Calculated properties

Compound	Space group	Case	Functional	Result
InZnGeAs$_3$(100) slab	No. 8	top layer Zn, then As and, on the other side, top layer InAs, then Ge	r2SCAN+rVV10	surface energy averaged over both terminations 0.81 J m-2; mean direction-averaged surface stress (tensile positive) 0.1 N/m
Sn$_6$Mn$_6$Sc(0001) slab	No. 191	top layer 2 Sn, then Sn and, on the other side, top layer Sn, then 3 Mn	r2SCAN meta-GGA	surface energy averaged over both terminations 0.80 J m-2; mean direction-averaged surface stress (tensile positive) 1.3 N/m
ZnMgS$_2$(100) slab	No. 26	top layer ZnS, then MgS and, on the other side, top layer MgS, then ZnS	r2SCAN meta-GGA	surface energy averaged over both terminations 0.56 J m-2; mean direction-averaged surface stress (tensile positive) 0.2 N/m
InGa7N8	Cm	(001) surface, ending in InGaN2 over Ga2N2 and, on the other side, ending in Ga2N over N	r2SCAN meta-GGA	surface energy averaged over both terminations 1.72 J m-2; energy of occupied surface states above the valence band maximum 0.16 eV; depth of empty surface states below the conduction band minimum 0.27 eV; mean direction-averaged surface stress (tensile positive) -0.8 N/m